Pb8Se5S (space group #12) | LDA (remark: doubtful: it includes the strain energy of another functional's geometry) | alloy formation enthalpy from the R-3m parent compounds Pb4S3 and Pb4Se3 0.280 meV atom⁻¹